Computed values

Q: What does DFT-LDA give for a 2D sheet of S₂W (bilayer, one layer rotated by 180°, S directly above S)?
A: The electron affinity χ is 4.1 eV.

Q: What does DFT (PBE) give for a 2D sheet of Se₂W?
A: The electron affinity χ is 3.3 eV.

Q: What does rev-vdW-DF2 give for a 2D sheet of GaS (bilayer, 180° twist, S on top of Ga)?
A: The electron affinity χ is 4.1 eV.

Task: estimate the PBE+D3(BJ) result for a 2D sheet of MoSeTe (bilayer, 180° twist, Te on top of Se) (remark: doubtful).
Answer: electron affinity χ 4.7 eV

Task: estimate the PBE+D3(BJ) result for a 2D sheet of SSeW (bilayer, 0° twist, S atop Se) (remark: doubtful).
Answer: electron affinity χ 3.3 eV

Q: What does r2SCAN+D3(BJ) give for a sheet of InS?
A: The electron affinity χ is 4.4 eV.

Task: estimate the r2SCAN meta-GGA result for a 2D sheet of SSeZr (two monolayers in the same orientation, selenium above selenium) (remark: doubtful).
Answer: electron affinity χ 5.2 eV

Q: What does PBEsol+D3(BJ) give for a 2D sheet of Bi₂SSe₂ (bilayer, 0° twist, Se atop S)?
A: The electron affinity χ is 4.9 eV.